Q: What does transition-state theory on HSE06-D3(BJ)//r2SCAN+rVV10 give for bis(ethylbenzene)molybdenum adsorbed on a full inhibitor layer of butylphosphonic acid (bound by BuPO3H2 + OH* → PC4H10O3* + H2O; 3.4 per nm²), less one molecule per cell, on amorphous SiO2 surface bearing 4.1 OH groups per nm² (1.45 nm² surface unit cell) (remark: not checked against measurements; a better pose may have been missed; one patch of a glass that a learned potential made; the slab has a lower form; with estimated vibrations)?
A: The Arrhenius activation energy of molecular desorption (250 °C) is 0.83 eV, the log10 of the rate constant of molecular desorption in s⁻¹ (150 °C) is 8.6, the log10 of the rate constant of molecular desorption in s⁻¹ (250 °C) is 10.5 and the log10 of the rate constant of molecular desorption in s⁻¹ (350 °C) is 11.7.